First-principles data

HISS predicts that a C vacancy with added H near the interface of nitrided SiO2 on the polar faces of 4H-SiC (4H-SiC (0001) Si-face/SiO₂ after nitridation, interface 1, 3.8 Å into the 4H-SiC) (remark: one site in one model; one charge is only metastable; the passivant doesn't stay bonded at the defect; the defect moves or rebonds away from this site; the same calculation in HSE06 missed its lab check) has a transition level above valence band of 4H-SiC (-1/-2) of 3.68 eV.